- Ti3AgS6 [R-3]: LDA (remark: doubtful: it includes the strain energy of another functional's geometry) formation energy -1.36 eV per atom
- Cs2PdH2 [Pnnm, #58]: HSE06 theoretical bandgap energy 2.54 eV
- Ni5SnAs2 [Immm, #71]: PBEsol density of states within about 0.2 eV of the Fermi energy 0.673 states/eV per atom
- (11-20) FeCo2Ni2 surface [R3m, #160], 4.9 Å thin film: MEAM (force field) specific surface energy 2.09 J/m2